{"formula": "anatase TiO2 with 1 B for Ti and 1 interstitial H in 16 formula units", "case": "lowest arrangement found, stress-free, space group P1, the ideal anatase cell's axes a ≤ b", "xc": "PBEsol", "remark": "the same calculation in PBEsol on the r2SCAN+rVV10 structure missed its lab check", "high-frequency dielectric constant along a": 6.59, "relative permittivity at optical frequencies for E ∥ b": 6.44, "optical permittivity ε∞ along c": 5.95}
{"formula": "PbTiO3 with the perovskite structure", "case": "(111) film at 0% biaxial strain, space group Cm, pseudocubic axes a ≤ b ≤ c", "xc": "LDA", "remark": "the same calculation in PBEsol on the r2SCAN+rVV10 structure missed its lab check", "high-frequency dielectric constant along a": 7.77, "relative permittivity at optical frequencies for E ∥ b": 7.77, "optical permittivity ε∞ along c": 7.37}
{"formula": "Ruddlesden-Popper Ba4Hf3O10", "case": "(001) film at +2% biaxial strain, space group Cmce, the ideal Ruddlesden-Popper cell's axes a ≤ b", "xc": "LDA", "remark": "the same calculation in PBEsol on the r2SCAN+rVV10 structure missed its lab check; functionals give different space groups", "high-frequency dielectric constant along a": 4.57, "relative permittivity at optical frequencies for E ∥ b": 4.57, "optical permittivity ε∞ along c": 4.63}
{"formula": "32-formula-unit anatase TiO2 cell containing 2 Al_Ti and 1 oxygen vacancy (V_O)", "case": "lowest arrangement found, stress-free, space group C2/m, the ideal anatase cell's axes a ≤ b", "xc": "PBEsol on r2SCAN+rVV10 geometries", "remark": "this method missed its lab check", "high-frequency dielectric constant along a": 6.47, "relative permittivity at optical frequencies for E ∥ b": 6.35, "optical permittivity ε∞ along c": 5.98}
{"formula": "perovskite BaZrO3 with 1 Y for Zr and 1 Ta for Zr in 8 formula units", "case": "lowest arrangement found, stress-free, space group P4/m, pseudocubic axes a ≤ b ≤ c", "xc": "PBEsol", "remark": "the same calculation in PBEsol on the r2SCAN+rVV10 structure missed its lab check", "high-frequency dielectric constant along a": 4.88, "relative permittivity at optical frequencies for E ∥ b": 4.88, "optical permittivity ε∞ along c": 4.94}
{"formula": "(Nd, Al) co-substituted perovskite CaTiO3 (2 Nd on Ca sites and 2 Al on Ti sites per 8 formula units)", "case": "one quasi-random cell, stress-free, space group Pm, pseudocubic axes a ≤ b ≤ c", "xc": "PBEsol on r2SCAN+rVV10 geometries", "remark": "this method missed its lab check", "high-frequency dielectric constant along a": 5.72, "relative permittivity at optical frequencies for E ∥ b": 5.62, "optical permittivity ε∞ along c": 5.69}
{"formula": "rock-salt CaO with 1 Be for Ca in 16 formula units", "case": "stress-free, space group R3m, pseudocubic axes a ≤ b ≤ c", "xc": "LDA", "remark": "the same calculation in PBEsol on the r2SCAN+rVV10 structure missed its lab check", "high-frequency dielectric constant along a": 3.82, "relative permittivity at optical frequencies for E ∥ b": 3.82, "optical permittivity ε∞ along c": 3.82}
{"formula": "8-formula-unit perovskite SrZrO3 cell containing 2 La in place of Sr and 1 vacant Sr site", "case": "lowest arrangement found, stress-free, space group Pm, pseudocubic axes a ≤ b ≤ c", "xc": "LDA", "remark": "the same calculation in PBEsol on the r2SCAN+rVV10 structure missed its lab check", "high-frequency dielectric constant along a": 4.71, "relative permittivity at optical frequencies for E ∥ b": 4.72, "optical permittivity ε∞ along c": 4.74}
{"formula": "perovskite BaZrO3 with 1 La for Ba and 1 K for Ba in 8 formula units", "case": "lowest arrangement found, stress-free, space group P-4m2, pseudocubic axes a ≤ b ≤ c", "xc": "PBEsol", "remark": "the same calculation in PBEsol on the r2SCAN+rVV10 structure missed its lab check", "high-frequency dielectric constant along a": 4.91, "relative permittivity at optical frequencies for E ∥ b": 4.91, "optical permittivity ε∞ along c": 4.98}
{"formula": "perovskite SrZrO3 with 1 La for Sr and 1 K for Sr in 8 formula units", "case": "lowest arrangement found, stress-free, space group Pm, pseudocubic axes a ≤ b ≤ c", "xc": "PBEsol on r2SCAN+rVV10 geometries", "remark": "this method missed its lab check", "high-frequency dielectric constant along a": 4.69, "relative permittivity at optical frequencies for E ∥ b": 4.70, "optical permittivity ε∞ along c": 4.72}
{"formula": "Sr5Ti4O13 in the Ruddlesden-Popper structure", "case": "(001) film clamped to the lattice of LaNiO3, space group Ccce, the ideal Ruddlesden-Popper cell's axes a ≤ b", "xc": "LDA", "remark": "the same calculation in PBEsol on the r2SCAN+rVV10 structure missed its lab check", "high-frequency dielectric constant along a": 5.94, "relative permittivity at optical frequencies for E ∥ b": 5.94, "optical permittivity ε∞ along c": 5.62}
{"formula": "NaTaO3 with the perovskite structure", "case": "(111) film at +2% biaxial strain, space group P21/c, pseudocubic axes a ≤ b ≤ c", "xc": "LDA", "remark": "the same calculation in PBEsol on the r2SCAN+rVV10 structure missed its lab check", "high-frequency dielectric constant along a": 5.34, "relative permittivity at optical frequencies for E ∥ b": 5.34, "optical permittivity ε∞ along c": 5.35}
{"formula": "perovskite cell of 8 SrTiO3 units with 4 of its strontium atoms replaced by barium", "case": "one quasi-random cell, (110) film clamped to the lattice of SrRuO3, space group Cc, pseudocubic axes a ≤ b", "xc": "PBEsol", "remark": "the same calculation in PBEsol on the r2SCAN+rVV10 structure missed its lab check; functionals give different space groups; for one orientation of the dopants", "high-frequency dielectric constant along a": 6.08, "relative permittivity at optical frequencies for E ∥ b": 6.08, "optical permittivity ε∞ along c": 6.36}
{"formula": "anatase-type TiO2 with Ti-site co-doping by 3 V and 1 Li per 16 formula units", "case": "lowest arrangement found, stress-free, space group P1, the ideal anatase cell's axes a ≤ b", "xc": "LDA", "remark": "the same calculation in PBEsol on the r2SCAN+rVV10 structure missed its lab check", "high-frequency dielectric constant along a": 6.90, "relative permittivity at optical frequencies for E ∥ b": 6.70, "optical permittivity ε∞ along c": 6.29}
{"formula": "Ba5Zr4O13 in the Ruddlesden-Popper structure", "case": "stress-free, space group C2/c, the ideal Ruddlesden-Popper cell's axes a ≤ b", "xc": "PBEsol", "remark": "the same calculation in PBEsol on the r2SCAN+rVV10 structure missed its lab check; its symmetry isn't settled", "high-frequency dielectric constant along a": 4.79, "relative permittivity at optical frequencies for E ∥ b": 4.79, "optical permittivity ε∞ along c": 4.81}
{"formula": "anatase TiO2:Nd,F (1 Nd replacing Ti, 1 F replacing O, 16-formula-unit cell)", "case": "lowest arrangement found, stress-free, space group P1, the ideal anatase cell's axes a ≤ b", "xc": "PBEsol", "remark": "the same calculation in PBEsol on the r2SCAN+rVV10 structure missed its lab check", "high-frequency dielectric constant along a": 6.26, "relative permittivity at optical frequencies for E ∥ b": 6.45, "optical permittivity ε∞ along c": 5.93}